crystal & symmetry & functional & result \\
\hline
Li$_{2}$MgCdN$_{2}$ & R3m & GGA-PBEsol & bulk modulus 99 GPa \\
NaGeCl$_{3}$ & R3c & GAM & min. optical phonon freq. at Γ (imag. as negative) 44.19 cm-1 \\